First-principles data

## Ta2ZrTiSi4 in Pm, at the lattice parameters of Hf2ZrTiSi4
r2SCAN meta-GGA results
mean nearest-neighbour (NN) spacing: 2.556 Å
Ta-site bond length averaged over the 7 nearest neighbours: 2.729 Å

## V2FeNi3 in P4/mmm, on the lattice of Mn2FeNi3
DFT (PBEsol) results
mean nearest-neighbour (NN) spacing: 2.434 Å
V-site bond length averaged over the 12 nearest neighbours: 2.477 Å